Computed values

crystal & space group & system & method & remark & result \\
\hline
TiWB & Cmcm, orthorhombic & - & r2SCAN & - & E_form -0.61 eV atom⁻¹ \\
PaTaO5 & Pbcm, orthorhombic & - & r2SCAN & - & bulk modulus B0 182 GPa \\
Ba2UN3 & C2/c, monoclinic & - & r2SCAN & the magnetic order is undecided & maximum local magnetic moment 0.94 μB; Js 0.00 T; abs(P(EF)) 0.00 %; energy advantage of parallel spin alignment over the best alternative arrangement 0.0 meV per magnetic atom \\
BaCuSn2(100) slab & Cmcm, orthorhombic & - & r2SCAN & - & work function Φ 3.25 eV \\
KNbS2 & P63/mmc & - & r2SCAN+rVV10 & - & net spin moment 0.00 Bohr magnetons per atom \\
Cs2MnTe2 & Ibam, orthorhombic & - & HSE06 & - & computed direct gap Eg^dir 3.23 eV \\
Sr2SnSe4 & Ama2 & - & r2SCAN+rVV10 & - & net spin moment 0.00 Bohr magnetons per atom \\
CuGaO3 & R-3, rhombohedral & - & r2SCAN+U & - & E_form -1.30 eV atom⁻¹ \\
Pb3(AsO4)2 & P21/c & - & HSE06 & - & net spin moment 0.00 Bohr magnetons per atom \\
Zr3Ru4In & R-3m, rhombohedral & - & r2SCAN & - & net spin moment 0.00 Bohr magnetons per atom \\
Cu2InBSe4 & I-4, tetragonal & - & HSE06 & - & computed direct gap Eg^dir 1.77 eV; computed fundamental gap including spin–orbit effects 1.68 eV; ρ 5.67 g/cm^3; formation energy ΔEcp relative to the most competing phases 24 meV per atom \\
BaCdS2 & Pnma & - & r2SCAN, without spin-orbit coupling, over all directions & - & conduction-band effective mass 0.34 mₑ \\
PmHCl2 & R3m, rhombohedral & - & optB86b-vdW & - & E_form -1.97 eV atom⁻¹ \\
Sc2GeTe4 & C2/m, monoclinic & - & r2SCAN & - & net spin moment 0.00 Bohr magnetons per atom \\
ScRu2Al(221) slab & P4/mmm, tetragonal & - & r2SCAN & - & specific surface energy 2.19 J/m^2 \\
Sr2Ni(201) slab & C2/m, monoclinic & - & r2SCAN & - & work function Φ 2.47 eV \\
In7AlP8 & F-43m & - & AMSET without the carriers' screening of phonons (r2SCAN's bands fitted to HSE06's, with spin-orbit coupling) & - & electron mobility at 900 K (AMSET) 266 cm2/V·s; AMSET power factor at 900 K and optimal electron doping 11.4 μW/(cm K²); AMSET thermopower at n = 10¹⁹ cm⁻³ and T = 900 K -189 uV/K; maximum n-type thermoelectric figure of merit at 900 K for an assumed κL 0.67; electron mobility μe at 900 K along the second-highest-mobility axis (AMSET) 266 cm2/V·s; electron POP scattering rate at 900 K (undoped crystal) 42.0 per ps \\
ZrAs & Fm-3m, cubic & - & r2SCAN & - & ρ 6.78 g/cm^3; formation energy ΔEcp relative to the most competing phases 64 meV per atom; cohesive energy 5.54 eV atom⁻¹; density of states at the Fermi energy 0.51 per eV per atom \\
rhombohedral BiFeO3 & - & - & Meep, on r2SCAN with the gap of HSE06 & - & wire-grid polarizer extinction ratio at 248 nm 25.5 dB; TM transmittance of the wire-grid polarizer at 248 nm 42 % \\
Hf5Sn2 & Ibam & - & r2SCAN+rVV10 & - & E_form -0.27 eV atom⁻¹ \\
Li2MgF4(010) slab & Pbam, orthorhombic & - & r2SCAN+rVV10 & - & VBM depth below vacuum 8.60 eV \\
Ca2Ti3O8 & C2/m, monoclinic & - & r2SCAN & - & aa component of the lattice thermal conductivity tensor at 300 K (BTE with r2SCAN force constants) 2.71 W/m·K; BTE-calculated b-direction phonon thermal conductivity κph at 300 K in r2SCAN 2.95 W/m·K; c-axis lattice thermal conductivity at 300 K from the Boltzmann transport equation with r2SCAN 3.14 W/m·K; phonon mean-free-path at a normalised accumulated thermal conductivity of 0.5 at 300 K (Peierls–Boltzmann equation, r²SCAN) 12.5 nm; κL (avg., isotopically pure, 300 K, r2SCAN-BTE) 2.91 W/m·K; r2SCAN BTE 4ph share of heat-carrying phonon scattering at T = 300 K 20.4 % \\
Cu3SbS3 & P212121 & - & HSE06 & - & highest Γ-point phonon frequency without LO–TO splitting (HSE06) 360 cm^-1; Raman scattering efficiency of the strongest peak in the 150–450 cm⁻¹ range (HSE06) 3135.6 10⁻⁹ per cm and steradian; total Raman scattering efficiency in the 150–450 cm⁻¹ range (HSE06, LO modes excluded) 6325.7 10⁻⁹ per cm and steradian; Raman area ratio A_peak/A_total (strongest peak within 150–450 cm⁻¹ over full spectrum, HSE06) 38 %; HSE06 phonon frequency ω of the strongest Raman-active mode with 150 < ω < 450 cm⁻¹ 339 cm^-1 \\
LiBS2 & I-42d, tetragonal & bands: hse06, direction: fastest, kelvin: 300, field: 100, length: 50, alpha: 0.34 & ensemble Monte Carlo (on r2SCAN's valleys corrected by HSE06, with an input set by hand) & with an input chosen by hand & peak drift velocity vp of electrons 2.00 10⁷ cm/s; applied field needed to bring electrons to 90% of their highest drift velocity 140 kV/cm; electric field at peak electron drift velocity 190 kV/cm; (v_peak − vd(2E_peak))/v_peak for electrons 23 %; electron drift velocity vd at E = 100 kV/cm 1.51 10⁷ cm/s; ensemble-averaged electron energy at a field strength of 100 kV/cm 0.088 eV \\